Simulation summary

- monoclinic Mg3Cu6Al2Ga (C2/m): PET-OMAD-S (machine-learned potential) ΔHf -0.1 eV per atom
- rhombohedral Mg2Zn3Al (R-3m), under biaxial strain of +1.6% in the (0001) plane: DFT-r2SCAN volume 17 A^3/atom